First-principles data

We ran PBE0-D3(BJ)//ωB97X-D3(BJ) on the loss of Cl⁻ from TaCl$_{2}$(NH$_{2}$) on gas-phase electron attachment to leave neutral TaCl(NH$_{2}$) (remark: not checked against measurements; a ground state's spin is unsure) and found that its thermodynamic threshold (T = 0 K) is 1.43 eV. When the gas-phase dissociative ionization e⁻ + SiMe2(OSiMe3)2 → (CH3)3SiOSi(CH3)2OSi(CH2)(CH3)2 + H⁺ + 2 e⁻ (parent molecule: octamethyltrisiloxane) is calculated with r2SCAN-D4//ωB97X-D3(BJ) (remark: not checked against measurements), the thermodynamic threshold (T = 0 K) is 17.70 eV. We ran B2GP-PLYP-D3(BJ)//ωB97X-D3(BJ) on the dipolar dissociation (DD) channel e⁻ + CBrI → Br⁻ + [CI]⁺ + e⁻ (gas phase) (remark: not checked against measurements) and found that its thermodynamic threshold (T = 0 K) is 7.91 eV. When the gas-phase dissociative electron attachment e⁻ + HNMe2 → NHMe + CH3⁻ (parent molecule: dimethylamine) is calculated with CCSD(T)//ωB97X-D3(BJ) (remark: not checked against measurements), the thermodynamic threshold (T = 0 K) is 3.36 eV.